Calculated properties

At the r2SCAN+rVV10 with HSE06 band edges level, FePd(100) on SrTa2O6(100) (remark: this method failed a lab check: a barrier's change between two metals on one substrate) shows a Schottky barrier Φn of 0.29 eV and a Schottky barrier Φp of 4.51 eV.
At the r2SCAN with HSE06 band edges level, TaNi3 on top of ZnSe(001) (remark: this method failed its lab check) shows a Schottky barrier Φn of 1.39 eV and a Schottky barrier Φp of 0.90 eV.